[PBE0-D3(BJ)//ωB97X-D3(BJ)] gas-phase EI fragmentation InH₂(NiPr₂) + e⁻ → [InH(NiPr₂)]⁺ + H + 2e⁻ (remark: not checked against measurements): thermochemical threshold energy at 0 K = 8.71 eV
[HSE06-D3(BJ)//r2SCAN+rVV10] Ge(110) with a single hydrogen atom chemisorbed on each first-layer germanium atom, etch step (*Ge)(*GeH)2GeH + H2O(g) + H2O(g) → (*Ge)(*GeH)GeH(OH) + *GeH2 + H2O(g) (H2O breaking the Ge-Ge chain bond, with a second H2O as the proton's relay), supercell cross-section 1.36 nm² (remark: its k-points omit Γ, so the gap may be too wide): theoretical gap of the thin slab with its surface states (before the step) = 2.47 eV, highest occupied level of the slab (before the step, relative to vacuum) = -5.14 eV, lowest unoccupied level of the slab (before the step, relative to vacuum) = -2.67 eV, theoretical gap of the thin slab with its surface states (at the transition state) = 2.38 eV, theoretical gap of the thin slab with its surface states (after the step, with any gaseous product gone) = 2.44 eV, highest occupied level of the slab (after the step, with any gaseous product gone, relative to vacuum) = -5.34 eV